Task: estimate the r2SCAN+rVV10 result for the band of the antisymmetric Mo-O stretch of O bonded to two Hf and Mo (mixed with the skeletal bend at Hf bonded to seven O; skeletal bend at Mo bonded to five O; the higher in wavenumber of 2 such; one mode per cell) at the reacting site after the step O-H* + O-MoO2Cl* → (O)2MoO2* + HCl (earlier: MoO2Cl2 binds at O-H and loses Cl as HCl) on hydroxylated (001)-oriented monoclinic HfO2 surface with 7.6 × 10¹⁴ bridging OH/cm² (1.1 nm² cell) (remark: the product may have lower forms; less sure, as it couples to atoms that were held).
Answer: portion of the band attributable to the stated motion 38 %

Task: estimate the r2SCAN+rVV10 result for the band of the wag of CH2 bonded to two C (mixed with the wag of CH2 bonded to C and N; 2 modes per cell) at the reacting site after the step O-H* + SiMe3(NC4H8) → O-SiMe2(NC4H8)* + CH4 on amorphous SiO2 with 4.1 OH/nm² (1.5 nm² cell) (remark: one small patch, and a learned potential made the glass; the product may have lower forms).
Answer: portion of the band attributable to the stated motion 57 %

Task: estimate the r2SCAN+rVV10 result for the band of the scissor of CH2 bonded to C and N (mixed with the antisymmetric deformation of CH3 bonded to C; 2 modes per cell) at the reacting site before the step O-H* + O-SiH2(NEt2)* → (O)2SiH2* + HNEt2 (earlier: SiH2(NEt2)2 binds at O-H and loses NEt2 as HNEt2) on amorphous InGaZnO4 with 6.9 OH per nm² (1.2 nm² cell) (remark: one small patch, and a learned potential made the glass).
Answer: portion of the band attributable to the stated motion 62 %

Q: What does r2SCAN+rVV10 give for the band of the umbrella of CH3 bonded to C (one mode per cell) at the reacting site after the step Si-H* + Ru(EtCp)(dmpd) → Si-Ru(EtCp)* + Hdmpd (dmpd = 2,4-dimethylpentadienyl) on H-terminated Si(100)-(2×1) (one H per dimer atom) (1.2 nm² cell) (remark: the product may have lower forms)?
A: The portion of the band attributable to the stated motion is 78 %.